Simulation summary

formula	case	theory	remark	result
otherwise H-passivated Si(001)-2×1 surface with rebonded SB steps	reaction GeH4(g) → GeH3* + H* (dissociative adsorption; GeH3 goes to the Ge atom and H to the Si atom) at two neighbouring rebonded atoms at a step's foot (bare Si and bare Ge), A = 4.73 nm² per surface cell	r2SCAN+rVV10	-	TS distance between the two Ge atoms that become bonded 3.27 angstrom; TS distance between the H and Si atoms that become bonded 1.74 angstrom; R(Ge-H) in the transition-state geometry, bond broken 1.70 angstrom; lower bound on the size of the imaginary frequency along the reaction coordinate at the TS 62 cm⁻¹
otherwise H-terminated Ge(001)-(2×1)	reaction Ge2H6(g) → GeH3* + GeH3* (dissociative adsorption) at the two atoms of one dimer (bare Ge and bare Ge), A = 2.56 nm² per surface cell	r2SCAN+rVV10	-	Ge-Ge distance at the transition state (a bond that the reaction forms, shorter of two) 2.70 Å; Ge-Ge distance at the transition state (a bond that the reaction forms, longer of two) 2.83 Å; d(Ge–Ge) at the TS (bond cleaved) 2.63 angstrom; lower bound on the size of the imaginary frequency along the reaction coordinate at the TS 164 cm⁻¹
H-precovered Ge₀.₈₇₅Sn₀.₁₂₅(001)-(2×1), reaction site excepted, under −1.9% epitaxial strain to match Ge	reaction Ge2H6(g) → GeH3* + GeH3* (dissociative adsorption) at the two atoms of one dimer (bare Ge and bare Ge), A = 2.56 nm² per surface cell	r2SCAN+rVV10	one random arrangement of the alloy	Ge-Ge distance at the transition state (a bond that the reaction forms, shorter of two) 2.79 Å; Ge-Ge distance at the transition state (a bond that the reaction forms, longer of two) 3.41 Å; d(Ge–Ge) at the TS (bond cleaved) 2.66 angstrom; lower bound on the size of the imaginary frequency along the reaction coordinate at the TS 99 cm⁻¹